First-principles data

Formula  Theory  Remark  Result
R-3c Ni3C(01-12) on R-3c InF3(0001)  r2SCAN+rVV10 with HSE06 band edges  this method failed a lab check: a barrier's change between two metals on one substrate  Ec − EF at the interface 1.17 eV; EF − Ev at the interface 5.27 eV
1L-PtTe2/Tl (10-10) interface  r2SCAN+rVV10 with HSE06 band edges  this method failed a lab check: a barrier's change between two contacts, against spectra  Ec − EF at the interface 0.602 eV; EF − Ev at the interface 0.0492 eV
RuAl (110)/ZrO2 (110) (polar orthorhombic hafnia type) interface  r2SCAN+rVV10 with HSE06 band edges  -  Ec − EF at the interface 2.01 eV
Rh(001) on CaWO4(001) (scheelite structure)  r2SCAN+rVV10 with HSE06 band edges  -  Ec − EF at the interface 1.93 eV
ScB12 (100)/SrO (100) stack  r2SCAN+rVV10 with HSE06 band edges  this method failed a lab check: a barrier's change between two metals on one substrate  Ec − EF at the interface 0.676 eV; EF − Ev at the interface 4.10 eV
Im-3m Fe(100) on Pnma SrSnO3(010)  r2SCAN+rVV10 with HSE06 band edges  this method failed a lab check: a barrier's change between two metals on one substrate  Ec − EF at the interface 0.213 eV; EF − Ev at the interface 3.36 eV
Pnma HfSi(001) on Fd-3m C(110), fit 2  r2SCAN+rVV10 with HSE06 band edges  this method failed a lab check: a barrier's change between two metals on one substrate  Ec − EF at the interface 4.04 eV; EF − Ev at the interface 1.27 eV
NiAl/InGaAs2 (110) Schottky junction  r2SCAN with HSE06 band edges  this method failed a lab check: a barrier's change between two contacts on one III–V crystal; this method failed a lab check: a barrier's change between two nitrides or other such compounds on Si or Ge  Ec − EF at the interface -0.143 eV; EF − Ev at the interface 0.662 eV
WSi2/BAs (110) Schottky junction  r2SCAN with HSE06 band edges  this method failed a lab check: a barrier's change between two contacts on one III–V crystal; this method failed a lab check: a barrier's change between two nitrides or other such compounds on Si or Ge  Ec − EF at the interface 1.51 eV; EF − Ev at the interface 0.253 eV
P42/mnm TaO2(100) on P63mc GaN(11-20)  r2SCAN+rVV10 with HSE06 band edges  this method failed a lab check: a barrier's change between two metals on one substrate  Ec − EF at the interface 0.323 eV; EF − Ev at the interface 2.88 eV
a-Al0.7Sc0.3O1.5/4H-SiC gate stack  r2SCAN with hybrid band edges  a learned potential made the glass; this method failed a lab check: barrier for electrons  electron tunneling barrier 1.16 eV
1L-MoTe2/Tl (0001) interface  r2SCAN+rVV10 with HSE06 band edges  this method failed a lab check: a barrier's change between two contacts, against spectra  Ec − EF at the interface 0.404 eV; EF − Ev at the interface 0.972 eV